Task: estimate the r2SCAN+rVV10 result for AgBiO3 (space group R-3).
Answer: magnetic moment per atom 0.00 μB per atom

Q: What does r2SCAN+rVV10 give for NaCaBS3 (space group P-6)?
A: The magnetic moment per atom is 0.00 μB per atom.